DFT results

When MoNb2Ru3 (P4/mmm) is calculated with HSEsol, the theoretical electronic band gap is 0.00 eV.